Formula, Symmetry, System, Functional, Remark, DOS near EF (about ±0.4 eV) [states/eV per atom]
Zn3Al, I4/mmm, "germanium replacing aluminum, 1/8 substitution", DFT-PBEsol, -, 0.316
Ti5TaC5, P-1, "neutral oxygen interstitial, 33-site supercell", DFT-r2SCAN, -, 0.311
HfAuIn, P-6m2, -, DFT-PBEsol, doubtful, 0.470
V3Sn, P4/mmm, "neutral tin vacancy defect, 32-site supercell", DFT-r2SCAN, -, 0.932